NF<sub>3</sub>/c-TaN(100), clean surface, distorted, coverage 0.65 per nm², reacted: split into N (on Ta) and 3 × F (on Ta), 3 F-N bonds opened
functional: r²SCAN+rVV10
remark: the thin slab distorts; the surface is metastable, as it has a lower form
net Bader charge on the adsorbate's original atoms: -3.43 e
work function change on adsorption: 0.93 eV

SiH4 adsorbed on bare Rh(111), coverage 1.01 per nm², reacted: split into SiH (on Rh) and 3 × H (on Rh), 3 Si-H bonds opened
functional: r²SCAN+rVV10
net Bader charge on the adsorbate's original atoms: 0.58 e
work function change on adsorption: -0.19 eV

trisilylamine adsorbed on bare Ir(111), coverage 0.98 per nm², reacted: split into Si3NH3 (on Ir) and 6 × H (on Ir), 6 Si-H bonds opened
functional: r²SCAN+rVV10
net Bader charge on the adsorbate's original atoms: 2.64 e
work function change on adsorption: -0.96 eV

SbI<sub>3</sub> on clean Cu(111), coverage 1.14 per nm², reacted: split into Sb (on Cu) and 3 × I (on Cu), 3 I-Sb bonds opened
functional: r²SCAN+rVV10
net Bader charge on the adsorbate's original atoms: -0.83 e
work function change on adsorption: -0.19 eV

SiH3Cl adsorbed on bare Co(0001), coverage 1.19 per nm², reacted: split into SiH2Cl (on Co) and H (on Co), 1 Si-H bond opened
functional: r²SCAN+rVV10
net Bader charge on the adsorbate's original atoms: -0.39 e
work function change on adsorption: -0.20 eV
magnitude of the adsorbate's Hirshfeld spin moment: 0.09 μB